Task: estimate the r²SCAN+rVV10 result for Ga3B4P7 in I-4m2 (at 1.5 GPa).
Answer: theoretical E_g^dir 0.567 eV

Task: estimate the r2SCAN result for InBiO4 in Cmmm (biaxial ε_∥ = -0.75%, (001) plane).
Answer: length of lattice vector a 6.744 Å, b 6.999 Å, cell length c 3.366 Å, crystallographic density D_x 8.106 g/cm^3, nearest-neighbor distance averaged over all atoms 2.097 Å and shortest O–X distance (X in the first shell) 2.048 Å